DFT results

K3BiO4 (P2/c), interstitial H
functional: the study of a defect (r2SCAN+rVV10, against HSE06's band edges, with one trapped carrier's self-interaction removed)
defect formation energy at mid-gap under the most favorable growth conditions: -0.06 eV

Sr3Sb2O3 (P63), interstitial H
functional: the study of a defect (r2SCAN, against HSE06's band edges)
defect formation energy at mid-gap under the most favorable growth conditions: 1.61 eV

cubic Rb2TeBr6, H_i
functional: the study of a defect (r2SCAN+rVV10, against HSE06's band edges)
defect formation energy at mid-gap under the most favorable growth conditions: 1.59 eV
defect formation energy of interstitial hydrogen in the +1 charge state for E_F at the top of the valence band: 0.37 eV

InGaS3 (Cc), interstitial H
functional: the study of a defect (r2SCAN, against HSE06's band edges)
defect formation energy at mid-gap under the most favorable growth conditions: 0.87 eV

NaLuTe2 (R-3m), H_i
functional: the study of a defect (r2SCAN, against HSE06's band edges)
defect formation energy at mid-gap under the most favorable growth conditions: 1.75 eV
defect formation energy of interstitial hydrogen in the +1 charge state for E_F at the top of the valence band: 1.27 eV

Re3Se4Br (P21/c), H_i
functional: the study of a defect (r2SCAN+rVV10, against HSE06's band edges)
defect formation energy at mid-gap under the most favorable growth conditions: 1.90 eV
defect formation energy of interstitial hydrogen in the +1 charge state for E_F at the top of the valence band: 0.83 eV

MgZnSe2 (Pna21), Na_Mg
functional: the study of a defect (r2SCAN+rVV10, against HSE06's band edges, with one trapped carrier's self-interaction removed)
defect formation energy at mid-gap under the most favorable growth conditions: 0.29 eV

Cd4SiTe6 (Cc), H_i
functional: the study of a defect (r2SCAN+rVV10, against HSE06's band edges)
defect formation energy at mid-gap under the most favorable growth conditions: 1.24 eV
defect formation energy of interstitial hydrogen in the +1 charge state for E_F at the top of the valence band: 0.68 eV

YBiCl6 (Fdd2), Ca_Y
functional: the study of a defect (r2SCAN+rVV10, against HSE06's band edges, with one trapped carrier's self-interaction removed)
defect formation energy at mid-gap under the most favorable growth conditions: 0.03 eV

BPS4 (I-4), Be_B
functional: the study of a defect (r2SCAN+rVV10, against HSE06's band edges, with one trapped carrier's self-interaction removed)
defect formation energy at mid-gap under the most favorable growth conditions: 0.05 eV

tetragonal CsPb2Br5, Se_Br
functional: the study of a defect (r2SCAN+rVV10, against HSE06's band edges)
defect formation energy at mid-gap under the most favorable growth conditions: 0.27 eV

Li2MgS2 (P-3m1), Li_Mg
functional: the study of a defect (r2SCAN+rVV10, against HSE06's band edges, with one trapped carrier's self-interaction removed)
defect formation energy at mid-gap under the most favorable growth conditions: -0.70 eV

ReSeS (F-43m), H_i
functional: the study of a defect (r2SCAN+rVV10, against HSE06's band edges)
defect formation energy at mid-gap under the most favorable growth conditions: 2.26 eV

B4CO4 (I-4), N on O's site
functional: the study of a defect (r2SCAN, against HSE06's band edges)
defect formation energy at mid-gap under the most favorable growth conditions: 1.11 eV

half-Heusler ZrRhSb, H_i
functional: the study of a defect (r2SCAN+rVV10, against HSE06's band edges)
defect formation energy at mid-gap under the most favorable growth conditions: 1.66 eV
defect formation energy of interstitial hydrogen in the +1 charge state for E_F at the top of the valence band: 0.89 eV

Ba2SiSe4 (P21/m), K on Ba's site
functional: the study of a defect (r2SCAN+rVV10, against HSE06's band edges, with one trapped carrier's self-interaction removed)
defect formation energy at mid-gap under the most favorable growth conditions: -0.60 eV